Computed values

ZrSi5N8 in R-3m by PET-OMat-S (machine-learned potential) => bulk modulus 239 GPa
RhIrAl2 in P4/mmm, No. 123 by PET-OMat-S (machine-learned potential) => Voigt–Reuss–Hill shear modulus 96.80 GPa, polycrystalline Young's modulus (Hill) 251.5 GPa, C11 349.0 GPa, C12 114.8 GPa, C13 159.8 GPa, C33 310.2 GPa
RuCuAl in F-43m, No. 216, ε_biax = +1.5% in the (111) plane by vdW-DF2 => ΔE vs. the undeformed cell 1.108 meV/atom, average of the two in-plane principal stresses (tension taken as positive) 1.101 GPa
La8Te in P-62m by revPBE => density of electronic states g(E) within roughly 0.2 eV on either side of the Fermi level 1.480 states/eV per atom
HgSbO2 in R-3m, No. 166 by GGA-PBE => average distance from each atom to its closest neighbor 2.505 Å, unit-cell edge length a 3.417 Å, average nearest-neighbor distance at the 6-coordinate O site 2.488 Å
HfZrO4 in P21 by GGA-PBEsol => shortest distance between zirconium and a neighbouring atom 2.051 Å
Bi2Te3-type indium sesquitelluride by r²SCAN+D3(BJ) => formation energy from the elements -0.37 eV per atom; vs experiment: In2Te3 (cubic, F-43m): formation enthalpy = -191.6 kJ/mol (298 K)
lithium rhenate(VII) in Fd-3m, No. 227 by GGA-PBE => softest optical mode frequency at q = 0 (negative if unstable) 69.89 cm-1
Pb2SSe, ultrathin sheet by PBE0@PBE => theoretical lowest direct bandgap 2.316 eV
aluminum orthoniobate in P-421m, No. 113 by SevenNet-0 (machine-learned potential) => volume 11.1 Å³/atom
Ag2InAlSe4 in Aem2, No. 39 by PBE0 (remark: doubtful: it includes the strain energy of another functional's geometry) => energy per atom referenced to the I-4 atomic arrangement 42.28 meV/atom
La2FeGaO6 in R-3, No. 148, at the lattice parameters of La2FeAlO6 by r²SCAN => theoretical electronic band gap 1.35 eV